electron ionization of gaseous BH(AsH3) with neutral loss of BH to leave AsH3⁺ and 2 free electrons / PBE0-D3(BJ)//ωB97X-D3(BJ) (remark: not checked against measurements; a ground state's spin is unsure; a species has a lower, rearranged form; the neutral has a lower form) / thermodynamic threshold energy at 0 K: 10.53 eV
gas-phase dissociative ionization e⁻ + B(OMe) → B + OCH3⁺ (rearranged) + 2 e⁻ / r2SCAN-D4//ωB97X-D3(BJ) (remark: not checked against measurements) / thermodynamic threshold energy at 0 K: 13.48 eV
gas-phase dissociative electron attachment e⁻ + RhCp(CO)(N2) → Rh(CO)(N2)⁻ + Cp / B2GP-PLYP-D3(BJ)//ωB97X-D3(BJ) (remark: not checked against measurements) / thermodynamic threshold energy at 0 K: 1.42 eV
gas-phase dissociative ionization e⁻ + GaMe(OMe)2 → Ga(OMe)2⁺ + CH3 + 2 e⁻ / PBE0-D3(BJ)//ωB97X-D3(BJ) (remark: not checked against measurements) / thermodynamic threshold energy at 0 K: 10.57 eV
gas-phase dissociative ionization e⁻ + InCl2(OPh) → InCl2 + OPh⁺ + 2 e⁻ / r2SCAN-D4//ωB97X-D3(BJ) (remark: not checked against measurements) / thermodynamic threshold energy at 0 K: 10.78 eV
gas-phase negative ion formation via e⁻ + ZrCl2(NH2) → ZrCl(NH2) + Cl⁻ / PBE0-D3(BJ)//ωB97X-D3(BJ) (remark: not checked against measurements; a ground state's spin is unsure) / thermodynamic threshold energy at 0 K: 1.85 eV
Ir(O2CH)⁺ + O2CH + 2e⁻ channel in electron ionization of gas-phase Ir(O2CH)2 / B2GP-PLYP-D3(BJ)//ωB97X-D3(BJ) (remark: not checked against measurements) / thermodynamic threshold energy at 0 K: 13.28 eV
gas-phase dissociative ionization e⁻ + nHexNH2 → NH2CH2CH2CH2CH2 + C2H5⁺ + 2 e⁻, parent molecule: hexylamine / B2GP-PLYP-D3(BJ)//ωB97X-D3(BJ) (remark: this method's mean absolute error is over its lab check's limit) / thermodynamic threshold energy at 0 K: 11.72 eV
the gas-phase dissociative electron attachment e⁻ + ZrCl3Br → ZrCl3 + Br⁻ / ωB97M-V//ωB97X-D3(BJ) (remark: not checked against measurements) / thermodynamic threshold energy at 0 K: 0.86 eV
gas-phase dissociative ionization e⁻ + ZnMe(OCH2CF3) → ZnMe⁺ + OCH2CF3 + 2 e⁻ / B2GP-PLYP-D3(BJ)//ωB97X-D3(BJ) (remark: not checked against measurements) / thermodynamic threshold energy at 0 K: 11.27 eV
gas-phase reaction e + MoHCl3 → MoHCl2 + Cl⁺ + 2e / ωB97M-V//ωB97X-D3(BJ) (remark: not checked against measurements) / thermodynamic threshold energy at 0 K: 16.80 eV
dissociative ionization of gas-phase SbH2(NH2) by electron impact to give SbH(NH2)⁺ + H + 2e⁻ / CCSD(T)//ωB97X-D3(BJ) (remark: not checked against measurements) / thermodynamic threshold energy at 0 K: 9.89 eV